DFT results

When an In atom (bonded to 5 O and 1 H; to 6 O without the defect; 2.26 Å from the defect) at an O vacancy holding two H (charge +2; as one H on metal and a hydroxyl; the missing O was bonded to 4 In; nearest metals In at 2.1 Å, In at 2.3 Å, In at 2.3 Å, In at 2.7 Å and Zn at 3.7 Å) in amorphous In-Zn oxide (In:Zn = 2:1) is calculated with r2SCAN meta-GGA (remark: not checked against measurements; a learned potential made the glass; without the cell's charged background, about 0.2 eV higher per unit of positive charge; with the core hole its sign may differ), the initial-state ΔBE(In 1s) vs. the In mean in the defect-free film is 0.32 eV and the change in the atom's initial-state In 1s binding energy on introducing the defect is 0.20 eV.